Calculations on gaseous Te(SiH3)2⁻ (doublet, anion of: bis(silyl)tellurium) with ωB97X-D3(BJ) yield an E$_{ZPE}$ of 1.289 eV.